Task: estimate the PBEsol result for copper at the manganese position (CuMn) in rutile MnF2 in P4_2/mnm (1 out of 8).
Answer: lattice parameter along the a axis 4.817 angstrom, lattice parameter c 3.253 angstrom, average distance from the dopant site to its 6 nearest neighbors 2.103 angstrom and relative change in mean atomic volume -2.177 %

Task: estimate the PBEsol result for gallium at the cadmium position (GaCd) (site 1 of 5) in Cd5MgS2Se4 in P3m1 (Ga doping level: 20%).
Answer: lattice parameter along the a axis 4.264 angstrom, lattice parameter c 20.13 angstrom, average distance from the dopant site to its 4 nearest neighbors 2.531 angstrom and relative change in mean atomic volume -1.155 %

Q: What does r2SCAN give for Ga substituting for Cd in SnCdSe2 in P4/mmm (1 in 8)?
A: The lattice parameter along the a axis is 4.139 angstrom, the lattice parameter c is 5.841 angstrom, the average distance from the dopant site to its 6 nearest neighbors is 3.027 angstrom and the relative change in mean atomic volume is -0.066 %.

Task: estimate the PBE result for M-type LuTaO4 in C2/c.
Answer: lattice parameter along the a axis 6.939 angstrom, cell length b 10.88 angstrom, lattice parameter c 5.050 angstrom, crystallographic density Dx 9.700 g cm⁻³, mean nearest-neighbour distance 1.968 angstrom and conventional unit cell angle β 131.1 °
Experimentally, LuTaO4 (phase not stated) has a density of 9.75 g/cm³.